{"formula": "Ni₃GeS₂Se₂", "sg": "C2", "case": "Au at the Ni position (Au_Ni) (site 2 of 2), 1 in every 12 substituted", "xc": "DFT-r2SCAN", "energy of substitution [eV]": 1.0}